Computed values

Compound  System  Functional  Remark  Result
acid hydrolysis of the Si–O bond in Si(OH)₃-OPO(OH)₂ (a cluster model of phosphosilicate glass) by H₃O⁺ in aqueous solution  3 extra explicit H2O, [etchant] = 1 M, associative pathway  r2SCAN-D4/SMD//B3LYP-D4  this method missed its lab check; probably too high, as the hydronium must stay beside the bond  largest free energy barrier at 25 °C measured from the reactants or any preceding minimum 46.6 kJ mol⁻¹; log10 k (Eyring, per bond, k in s⁻¹, 25 °C, 1 M etchant) 4.6
aqueous Si(OSiH₃)₂F-OSiH₃ + OH⁻ reaction (Si–O cleavage, SiO₂ cluster model)  3 extra explicit H2O, [etchant] = 1 M, associative pathway  DLPNO-CCSD(T)/CBS//B3LYP-D4 plus ωB97M-V/SMD solvation  this method missed its lab check  largest free energy barrier at 25 °C measured from the reactants or any preceding minimum 53.1 kJ mol⁻¹; log10 k (Eyring, per bond, k in s⁻¹, 25 °C, 1 M etchant) 3.5
hydrolysis of the Si–Cl bond in Si(SiH₃)₃–Cl (a cluster model of halogen-etched silicon) in aqueous solution  +3 explicit H2O, pure H2O, associative  ωB97M-V/C-PCM//B3LYP-D4  this method missed its lab check  largest free energy barrier at 25 °C measured from the reactants or any preceding minimum 28.9 kJ mol⁻¹; log₁₀(k_TST/s⁻¹) per bond (pure H₂O, 25 °C) 7.7
F⁻-assisted hydrolysis of the Si–Si bond in the silicon cluster model Si(OH)₃-SiH₃ in aqueous solution  3 extra explicit H2O, [etchant] = 1 M, associative pathway  LC-ωPBE-D3(BJ)/SMD//B3LYP-D4  this method missed its lab check  largest free energy barrier at 25 °C measured from the reactants or any preceding minimum 89.8 kJ mol⁻¹; log10 k (Eyring, per bond, k in s⁻¹, 25 °C, 1 M etchant) -2.9